Crystal	Symmetry	Method	Result
LuScMn3FeC4	C2	r2SCAN meta-GGA	average distance between Mn and its 4 nearest neighbours 1.923 Å; average distance between Fe and its 4 nearest neighbours 1.932 Å
Ag4MnCoAl2S8	C2, No. 5	r2SCAN meta-GGA	average distance between Mn and its 4 nearest neighbours 2.333 Å; average distance between Co and its 4 nearest neighbours 2.256 Å